DFT results

NiNb2S6 (space group C2/m), sheet, 1 layer | PBEsol+DMFT | largest persistent d-electron local moment in the paramagnet: 0.036 μ_B | maximum short-time (τ = 0) d-shell moment: 1.648 μ_B | QP mass enhancement: 1.081
CaMnFeSi2 (space group I-4m2) | PBEsol+DMFT | largest persistent d-electron local moment in the paramagnet: 2.270 μ_B | maximum short-time (τ = 0) d-shell moment: 2.785 μ_B